surface reaction CH3OH* → CH3* + OH* on the (10-15) facet of Ru precovered with 1.8 acac nm⁻², 1.69 nm² cell, acac: acetylacetonate by RPBE//rev-vdW-DF2 (remark: not checked against measurements) → reaction energy with each species adsorbed separately -0.86 eV
the reaction H2O* + O* → 2 OH* on Al/Ru-terminated RuAl(110) by RPBE//rev-vdW-DF2 (remark: not checked against measurements) → reaction energy with each species adsorbed separately -0.10 eV
CH2CHCH* → CH2CCH* + H* on Rh(100) by optB88-vdW//rev-vdW-DF2 (remark: not checked against measurements) → reaction energy with each species adsorbed separately -0.31 eV
reaction CHCHC* → CHC* + CH* on the Ru/Si termination of CsCl-type RuSi(110) precovered by Si at 14.4 per nm², surface cell area 0.97 nm² by r2SCAN+rVV10//rev-vdW-DF2 (remark: not checked against measurements; the surface itself rearranges; an adsorbed state may be short-lived; the products may have a lower form, or attract) → reaction energy with each species adsorbed separately 0.12 eV